DFT results

Within DFT-PBEsol, Mn1 Pd2 Pt2 Zn3 in Pmmm is found to have a formation energy of -0.48 eV/atom.

Cl6 Fr2 In1 Sc1 in Fm-3m was studied in DFT-HSE06, where its formation energy equals -1.96 eV/atom.

Within SevenNet-0+D3(BJ) (machine-learned potential), F1 I2 La1 in P63/mmc is found to have a formation energy of -2.66 eV/atom.

Within DFT-r2SCAN, Al6 Au2 Pd1 in Immm is found to have a formation energy of -0.54 eV/atom.

Within DFT-PBEsol, B1 C3 Co8 in C2/m (remark: doubtful: it relaxed to a cell whose proportions differ from the given one's by over 8%) is found to have a formation energy of 0.00 eV/atom.

Within PET-MAD-S 1.6 (machine-learned potential), MoWSb3 in Cm is found to have a formation energy of 0.17 eV/atom.

Al2 In1 Rh8 Sc4 Tl1 in I4/mmm was studied in DFT-r2SCAN, where its formation energy equals -0.98 eV/atom.

As1 Cd2 P3 Si2 in C2 was studied in DFT-HSE06, where its formation energy equals -0.25 eV/atom.

Mg3 Sn3 Ta1 Zn3 Zr2 in P-1 was studied in DFT (LDA) (remark: doubtful: it includes the strain energy of another functional's geometry), where its formation energy equals -0.21 eV/atom.

Measurements on CrN (Fm-3m) find a formation enthalpy of -117 kJ/mol, or -0.606 eV/atom (298 K). Within DFT (LDA), chromium mononitride (CrN) in I4/m (remark: doubtful: it includes the strain energy of another functional's geometry) is found to have a formation energy of -0.86 eV/atom.

N1 V1 Zr3 in C2/m was studied in DFT-r2SCAN, where its formation energy equals -0.70 eV/atom.

antimony oxysulfide (Sb2OS2) in C2/m was studied in DFT-PBEsol, where its formation energy equals -0.67 eV/atom.

Ba2 F1 O3 Y1 in P4/nmm was studied in TM (remark: doubtful: it includes the strain energy of another functional's geometry), where its formation energy equals -3.33 eV/atom.

Ca1 Ge1 Zn1 in P-62m was studied in r2SCAN+SOC, where its formation energy equals -0.55 eV/atom.

Within DFT-PBEsol, Bi1 Lu1 O2 in R-3m is found to have a formation energy of -2.45 eV/atom.

Within PET-OMat-S (machine-learned potential), KMo3Te3 in P63/m is found to have a formation energy of -0.51 eV/atom.

Within DFT-HSE06, Al1 As2 B3 P2 in P3m1 (remark: doubtful: it includes the strain energy of another functional's geometry) is found to have a formation energy of -0.15 eV/atom.

Ca3 Hf2 N6 Sn1 in C2/m was studied in DFT-PBEsol, where its formation energy equals -1.33 eV/atom.

Within optPBE-vdW, Pt4 Ta3 in I4/mmm (remark: doubtful: it includes the strain energy of another functional's geometry) is found to have a formation energy of -0.66 eV/atom.

A sheet of Mo1 S2 Se2 Ta1 in P2/m (1-layer-thick film) was studied in N12 (remark: doubtful: it includes the strain energy of another functional's geometry), where its formation energy equals -0.86 eV/atom.

Within r2SCAN+rVV10, In1 Ni1 O3 in R3c (remark: doubtful: it includes the strain energy of another functional's geometry) is found to have a formation energy of -1.46 eV/atom.

As1 Cu1 O4 in I41md was studied in optB88-vdW, where its formation energy equals -0.79 eV/atom.

Within r2SCAN+D3(BJ), Bi4STeSe4 in Cm is found to have a formation energy of -0.41 eV/atom.

Ge2 S8 Si1 Sn1 in P2 was studied in PET-OMat-S (machine-learned potential), where its formation energy equals -0.41 eV/atom.